DFT results

* a-SiO2 with CH3 bonded to surface Si at 4.1 groups/nm², reacted H2O2 (split into OH (on Si) and CH4O (with CH3 from the slab, with no bond to the surface)), adsorbed at an areal density of 0.69/nm²: r2SCAN on r2SCAN+rVV10 geometries (remark: one small patch, and a learned potential made the glass; other products may be lower) shift of the vacuum level by the adsorbate (relative to the adsorbate-free surface) 0.21 eV
* Si3N4(0001) (β phase, NH2: 6.0 nm⁻², NH: 6.0 nm⁻²), C atom (bonded to 3 H and C; one of 2 alike) of intact adsorbed ZnEt2, adsorbed at an areal density of 0.67/nm²: r2SCAN ΔSCF on r2SCAN+rVV10 geometries (remark: its lab check passed, but had no case like this) core-level C 1s binding energy (from the vacuum level of the adsorbate-free surface, calibrated to one measured line) 288.59 eV